Calculated properties

Within PET-OMat-S (machine-learned potential), Fe3Ge2Mn3 (Pmmm, #47) ((1+1) SL) is found to have an arithmetic mean of the Voigt and Reuss shear moduli of 87.71 GPa, an E_VRH of 229.0 GPa, a VRH Poisson's ratio of 0.305, an aggregate compressional wave velocity V_P of 6.042 km s⁻¹, a transverse wave speed c_T in a polycrystalline solid of 3.200 km s⁻¹ and an elastic Debye temperature θ_D of 470.7 K.
Within DFT-PBEsol, As2CdFr2Zn (P-6m2, #187) ((1+1) SL) is found to have an arithmetic mean of the Voigt and Reuss shear moduli of 16.45 GPa, an E_VRH of 41.67 GPa, an elastic stiffness coefficient c11 of 70.05 GPa, an elastic stiffness coefficient c12 of 31.67 GPa, an elastic stiffness coefficient c13 of 8.89 GPa and an elastic stiffness coefficient c33 of 43.80 GPa.
PtY3Zn2 (P4/mmm, #123) was studied in PET-OMat-S (machine-learned potential), where its arithmetic mean of the Voigt and Reuss shear moduli equals 34.71 GPa, its E_VRH equals 89.51 GPa, its elastic stiffness coefficient c11 equals 114.3 GPa, its elastic stiffness coefficient c12 equals 53.83 GPa, its elastic stiffness coefficient c13 equals 50.24 GPa and its elastic stiffness coefficient c33 equals 102.3 GPa.
Within MACE-MPA-0 (machine-learned potential), Hf4SnZn (P4/nmm, #129) ((2+2) SL) is found to have an arithmetic mean of the Voigt and Reuss shear moduli of 30.26 GPa, an E_VRH of 81.47 GPa, a VRH Poisson's ratio of 0.346, an aggregate compressional wave velocity V_P of 3.289 km s⁻¹, a transverse wave speed c_T in a polycrystalline solid of 1.595 km s⁻¹ and an elastic Debye temperature θ_D of 193.8 K.
Within DFT-PBEsol, Ag2AsMg2P (P4/nmm, #129) ((2+2) SL) is found to have an arithmetic mean of the Voigt and Reuss shear moduli of 31.22 GPa, an E_VRH of 83.08 GPa, an elastic stiffness coefficient c11 of 126.1 GPa, an elastic stiffness coefficient c12 of 43.64 GPa, an elastic stiffness coefficient c13 of 68.02 GPa and an elastic stiffness coefficient c33 of 129.6 GPa.
Within DFT-HSE06, AlGaN2 (P3m1, #156) ((3+3) SL) is found to have an arithmetic mean of the Voigt and Reuss shear moduli of 123.7 GPa, an E_VRH of 311.1 GPa, a VRH Poisson's ratio of 0.258, a calculated Vickers hardness (empirical relation) of 18.68 GPa, an aggregate compressional wave velocity V_P of 8.916 km s⁻¹ and a transverse wave speed c_T in a polycrystalline solid of 5.093 km s⁻¹.
Within SevenNet-0 (machine-learned potential), NiAgIn4 (P4/mbm) (2 + 2 superlattice) is found to have an arithmetic mean of the Voigt and Reuss shear moduli of 8.73 GPa, an E_VRH of 24.94 GPa, a VRH Poisson's ratio of 0.429, an aggregate compressional wave velocity V_P of 2.942 km s⁻¹, a transverse wave speed c_T in a polycrystalline solid of 1.037 km s⁻¹ and an elastic Debye temperature θ_D of 126.5 K.
Sb3TeS (P2/m) (1 + 1 superlattice) was studied in PET-OMat-S (machine-learned potential), where its arithmetic mean of the Voigt and Reuss shear moduli equals 14.45 GPa, its E_VRH equals 38.68 GPa, its VRH Poisson's ratio equals 0.338, its aggregate compressional wave velocity V_P equals 3.156 km s⁻¹, its transverse wave speed c_T in a polycrystalline solid equals 1.561 km s⁻¹ and its elastic Debye temperature θ_D equals 169.0 K.
Co3Ge2RuSi2Y2 (Pmm2, #25) ((1+1) SL) was studied in PET-OMat-S (machine-learned potential), where its arithmetic mean of the Voigt and Reuss shear moduli equals 72.37 GPa, its E_VRH equals 183.9 GPa, its maximum zone-centre vibrational frequency of the computational cell equals 434.7 1/cm, its VRH Poisson's ratio equals 0.271, its aggregate compressional wave velocity V_P equals 5.780 km s⁻¹ and its transverse wave speed c_T in a polycrystalline solid equals 3.241 km s⁻¹.
Hg4SSe4TeZn2 (Cm, #8) ((1+1) SL) was studied in MACE-MPA-0 (machine-learned potential), where its arithmetic mean of the Voigt and Reuss shear moduli equals 15.04 GPa, its E_VRH equals 40.44 GPa, its maximum zone-centre vibrational frequency of the computational cell equals 251.4 1/cm, its VRH Poisson's ratio equals 0.344, its aggregate compressional wave velocity V_P equals 3.050 km s⁻¹ and its transverse wave speed c_T in a polycrystalline solid equals 1.485 km s⁻¹.
Co6TaTi (P4/nmm, #129) ((2+2) SL) was studied in MACE-MPA-0 (machine-learned potential), where its arithmetic mean of the Voigt and Reuss shear moduli equals 82.11 GPa, its E_VRH equals 215.9 GPa, its VRH Poisson's ratio equals 0.315, its aggregate compressional wave velocity V_P equals 5.505 km s⁻¹, its transverse wave speed c_T in a polycrystalline solid equals 2.862 km s⁻¹ and its elastic Debye temperature θ_D equals 415.8 K.
Within MACE-MPA-0 (machine-learned potential), BiNiSbSn (Pm, #6) ((1+1) SL) is found to have an arithmetic mean of the Voigt and Reuss shear moduli of 8.85 GPa, an E_VRH of 24.94 GPa, a VRH Poisson's ratio of 0.409, an aggregate compressional wave velocity V_P of 2.867 km s⁻¹, a transverse wave speed c_T in a polycrystalline solid of 1.126 km s⁻¹ and an elastic Debye temperature θ_D of 122.0 K.